Simulation summary

According to DFT-PBEsol, Sc2YAlN4 in P4/mmm has an elastic constant C44 of 150.1 GPa, a Poisson's ratio (Hill average) of 0.201, a longitudinal speed of sound in a polycrystal of 9.027 km/s, a transverse speed of sound in a polycrystal of 5.522 km/s and an elastic Debye temperature of 804.0 K.
According to PET-OMat-S (machine-learned potential), InO3Ti in R3c, no. 161 has an elastic constant C44 of 51.67 GPa, a Poisson's ratio (Hill average) of 0.313, a longitudinal speed of sound in a polycrystal of 5.621 km/s, a transverse speed of sound in a polycrystal of 2.932 km/s and an elastic Debye temperature of 427.0 K.